crystal	space group	system	functional	result	expt.
Bi4Y2Nd4Sr2O6Te	I4/mmm, #139	-	r²SCAN	Young's modulus E 73 GPa	-
Ga12HgCs4Sb6P4	R-3, #148	-	HSE	calculated smallest valence-to-conduction band separation at the same k-point 0.26 eV	-
CsKAs	P4/mbm	-	r2SCAN+rVV10	magnetic moment 0.00 μ_B/atom	-
AlZnON	R3m, #160	temperature: 300, grain: 20	Boltzmann equation in r2SCAN	mean κ_lat at T = 300 K obtained by solving the phonon Boltzmann equation with r2SCAN force constants 49.04 W/(m K); lattice contribution to the thermal conductivity along the least conducting axis at 300 K, calculated by solving the BTE with the r²SCAN functional 42.37 W/(m K); κL,max/κL,min at 300 K (r2SCAN, BTE) 1.24; ⟨Γ/ω⟩ (phonon BTE, r2SCAN, 300 K) 0.59 %; wave-like tunneling fraction of the lattice thermal conductivity at 300 K from the Boltzmann transport equation with r2SCAN 0.45 %; isotropically averaged lattice contribution to the thermal conductivity for a crystallite size of 20 nm at 300 K (DFT, r2SCAN) 12.9 W/(m K)	-
Si2B2O7	Pmn21	-	HSE	E_f -2.64 eV/atom	-
HgI2O6	Pca2_1, #29	-	an optimally tuned hybrid (PBE-based)	tuned short-range exact-exchange admixture 24.3 %; mean-square spread of the Wannier orbital chosen for optimal tuning 0.91 Å²	-
TlHf3C2	P6_3/mmc, #194	-	GGA-PBEsol	shear elastic modulus 110 GPa; Young's modulus E 268 GPa	-
Bi2O3	Pnma, #62	-	r2SCANh	E_f -1.19 eV/atom	Bi2O3 (P21/c): formation enthalpy -577 kJ/mol (298 K)